We ran hybrid DFT (HSE06) on triclinic CuV₃O₈ [P1̄] and found that its theoretical energy gap is 2.41 eV.
When tetragonal KClF₄ (potassium tetrafluorochlorate) [I4/mcm] is calculated with hybrid DFT (HSE06), the theoretical energy gap is 5.51 eV.
We ran hybrid DFT (HSE06) on trigonal NaLiBeS₂ [P3m1] and found that its theoretical energy gap is 4.23 eV.
When orthorhombic BaMgS₂ [Pnma] is calculated with DFT (r2SCAN), the theoretical energy gap is 2.41 eV.
When Mn5Pt2S12 [I41/amd] is calculated with DFT (r2SCAN), the theoretical energy gap is 0.00 eV.
We ran r²SCAN+rVV10 on monoclinic Au₂O₃Se₃S [P2₁] and found that its theoretical energy gap is 0.38 eV.
When orthorhombic Al₃OF₇ [Pmn2₁] is calculated with GW (G0W0 from r²SCAN), the theoretical energy gap is 10.69 eV.
We ran DFT (r2SCAN) on orthorhombic Na₂BeO₂ (sodium beryllate) [Fmmm] and found that its theoretical energy gap is 3.76 eV.
We ran r²SCAN+rVV10 on WSe3 [P21/m] and found that its theoretical energy gap is 0.00 eV.
We ran HSEsol on orthorhombic Li₂AgVO₄ [Pmn2₁] and found that its theoretical energy gap is 3.94 eV.
We ran hybrid DFT (HSE06) on tetragonal RbBH₄ (rubidium borohydride) [P4₂/nmc] and found that its theoretical energy gap is 7.27 eV.
We ran r²SCAN+rVV10 on trigonal Pb₃Sn₂GeTe₆ [P3m1] (NM calculation) and found that its theoretical energy gap is 0.54 eV.